K2 Pt4 S3 Se3 (Cm), neutral selenium vacancy (site 1 of 2), 24 atoms per supercell / B3LYP / computed widest gap near the Fermi level: 1.033 eV / computed gap between filled and empty levels: 1.033 eV
Ga4 S3 Se1 (P1), mercury on the gallium site (site 2 of 4), 1 in every 16 substituted / PBE+D3(BJ) / lattice constant a: 3.688 Å / lattice constant b: 6.395 Å / lattice constant c: 7.967 Å / mean distance from the doped site to its 4 nearest neighbours: 2.615 Å / change in volume per atom: 0.216 %
Co (Fm-3m), neutral N interstitial, 27-atom cell, from the pure elements / DFT (PBE) (remark: doubtful: it includes the strain energy of another functional's geometry) / defect formation energy: 0.66 eV
tin oxide (SnO2), phosphorus on the oxygen site in a sheet, 7.14% P-doped / HSE06@PBE (remark: doubtful) / ionization energy: 7.69 eV